DFT results

According to r2SCAN+rVV10, the (100) surface of HgN3 in P21/c has a surface energy of 0.2 J/m^2.
At the r2SCAN level, the (20-1) surface of Sc3Pt4Al7 in C2/m shows a surface energy of 1.6 J/m^2.